First-principles data

Within transition-state theory on rev-vdW-DF2//r²SCAN+rVV10, the reaction HfCp2Cl2 → Hf(C5H5)2Cl* + Cl* (opening one of the surface's Si-Si bonds; HfCp2Cl2 = dichlorobis(cyclopentadienyl)hafnium) on dimerized Si(100)-(2×1) surface saturated with one H atom per dimer atom (1.18 nm² periodic slab, gas held at 10 Pa) (remark: this method missed its lab check on sticking probabilities; a lower path may exist; the product can fall back, so it assumes a further step that takes 1 s; the saddle may be that of another motion; with estimated vibrations) is found to have a lg(r_net / s⁻¹) per site, competing pathways excluded, T = 150 °C of -20.9, a lg(r_net / s⁻¹) per site, competing pathways excluded, T = 250 °C of -17.4, a lg(r_net / s⁻¹) per site, competing pathways excluded, T = 350 °C of -16.4 and a lg(r_net / s⁻¹) per site, competing pathways excluded, T = 450 °C of -16.1.
The band of the symmetric Si-C stretch of CH3 bonded to Ru and Si (mixed with the skeletal bend at Ru bonded to C, 9 Ru and Si; one mode per cell) at the reacting site before the step Cl* + SiMe3* → SiMe3Cl (earlier: SiMe3Cl dissociates at its bond to Cl) on pristine Ru(0001) (cell area 1.0 nm²) was studied in PBEsol (remark: such values missed their lab check in r2SCAN+rVV10), where its ω_harm equals 565 cm-1.
A Si atom (bonded to 1 H at 1.46 Å, 1 O at 1.63 Å and 2 N at 1.69 to 1.82 Å; 0.7 Å into the amorphous Si3N4 from the interface) in a stack of SiO2/Si3N4 stack was studied in HSE06 ΔSCF (remark: atoms' shifts narrowly missed their lab check; one small model of the interface; the frozen core made Si's shifts 12% too large in test molecules), where its silicon 2p binding energy minus its average over the interior of the amorphous Si3N4 layer equals 0.01 eV.
the first transition state of Ga-As bond breaking in the aqueous etching of GaAs by HBr (modeled with the Ga(OH)2(H2O)-AsH2 cluster) (3 further explicit waters, etchant at 1 mol/L, its parts already together, a path on which the metal first binds the new group; at this point: Ga-Br forms) was studied in B3LYP-D4/C-PCM, where its Ga–As distance to the leaving group equals 2.422 Å, its unsigned wavenumber of the imaginary mode equals 45 cm-1, its interatomic distance r(Ga-Br) for the developing bond equals 3.054 Å and its angle between the forming bond and the leaving-group bond equals 89 degrees.